Simulation summary

Crystal & Method & Remark & ΔG of adsorption at 200 °C and a pressure of 10 Pa, harmonic adsorbate model [eV] & ΔG of adsorption at 300 °C and a pressure of 10 Pa, harmonic adsorbate model [eV] & ΔG of adsorption at 400 °C and a pressure of 10 Pa, harmonic adsorbate model [eV] \\
\hline
HCOOH on Mo(111) & RPBE//rev-vdW-DF2 & the same calculation in rev-vdW-DF2 missed its lab check on binding energies & 0.34 & 0.60 & 0.86 \\
PF3 adsorbed on Si-terminated hexagonal MoSi2(10-11) & r2SCAN+rVV10//rev-vdW-DF2 & the same calculation in rev-vdW-DF2 missed its lab check on binding energies & -0.06 & 0.20 & 0.45 \\
CHCCHCHCCH on Ru(10$\bar{1}$1) & r2SCAN+rVV10//rev-vdW-DF2 & the same calculation in rev-vdW-DF2 missed its lab check on binding energies & -5.96 & -5.63 & -5.31 \\